Calculated properties

rhombohedral Mg2TiGeO6 (space group R3), neutral point defect Ge_Mg (site 1 of 2), supercell size: 40 atoms, reference: pure elements / DFT-LDA (remark: doubtful: it includes the strain energy of another functional's geometry) / ΔE_f: 4.14 eV
trigonal Bi4P2Te5Se (space group P3m1), neutral point defect V_Bi (site 2 of 4), supercell size: 36 atoms, reference: pure elements / PET-OMAD-S (machine-learned potential) / ΔE_f: 0.96 eV
triclinic InGa4AlP6 (space group P1), neutral point defect In_i, supercell size: 24 atoms, reference: pure elements / GGA-PBEsol (remark: doubtful) / ΔE_f: 3.09 eV
orthorhombic Ta2W2CN3 (space group Cmm2), neutral point defect V_N (next to 4 Ta and 2 W), supercell size: 32 atoms, reference: pure elements / DFT-LDA / ΔE_f: 4.25 eV
B2NP (space group P3m1), neutral N vacancy, 36-atom cell, from the pure elements / DFT-LDA (remark: doubtful: it includes the strain energy of another functional's geometry) / ΔE_f: 3.17 eV
C15 MgZn2 (space group Fd-3m), neutral point defect H_i, 24-site supercell, μ_Mg at the Mg-rich limit / r²SCAN / ΔE_f: 0.81 eV
InGaSe2, neutral point defect V_Se (next to 3 In) in a sheet, biaxial strain ε_∥ = +2%, cell size 36 atoms, pure-element references / GGA-PBEsol / ΔE_f: 2.06 eV
orthorhombic W2MoSi6 (space group C222), neutral point defect V_Si (next to 3 Mo, 5 Si and 2 W), supercell size: 36 atoms, reference: pure elements / MACE-MPA-0 (machine-learned potential) / ΔE_f: 1.09 eV
cubic Ca3AsCl3 (space group Pm-3m), neutral point defect Cl_As, supercell size: 28 atoms, reference: pure elements / r²SCAN / ΔE_f: 1.56 eV
rhombohedral gallium(III) phosphide (space group R-3m), neutral point defect V_Ga, 28-site supercell, μ_Ga at the Ga-rich limit / GGA-PBE / ΔE_f: 2.77 eV
orthorhombic Hf2ZrSnO8 (space group Fmm2), neutral point defect Sn_i, supercell size: 24 atoms, reference: pure elements / DFT-LDA (remark: doubtful: it includes the strain energy of another functional's geometry) / ΔE_f: 7.49 eV
trigonal Mg2CdZnO4 (space group P3m1), neutral point defect V_Mg (site 2 of 2), supercell size: 32 atoms, reference: pure elements / PET-OMat-S (machine-learned potential) / ΔE_f: 8.12 eV
trigonal rubidium hexafluorostannate(IV) (space group P-3), neutral point defect V_Rb, supercell size: 27 atoms, reference: pure elements / SevenNet-0 (machine-learned potential) / ΔE_f: 5.31 eV
NiAs-type PtSb, neutral point defect V_Pt, 32-site supercell, μ_Sb at the Sb-rich limit / GGA-PBE / ΔE_f: -0.16 eV
trigonal molybdenum sulfoselenide (space group P-3m1), neutral point defect S_Mo (next to 6 Se), supercell size: 36 atoms, reference: pure elements / rev-vdW-DF2 / ΔE_f: 4.81 eV
trigonal TaWS3Te (space group P3m1), neutral point defect S_i, supercell size: 24 atoms, reference: pure elements / rev-vdW-DF2 / ΔE_f: 3.30 eV